Computed values

With HSE06, we obtain for Li6UO6 in R-3m (+2% uniaxial strain along [1-100]) a calculated smallest direct gap of 4.035 eV.

With LC-ωPBE, we obtain for ordered Ge1.5Si1.5N4 in #146 (-1.5% uniaxial strain along [0001]) a calculated smallest direct gap of 10.71 eV.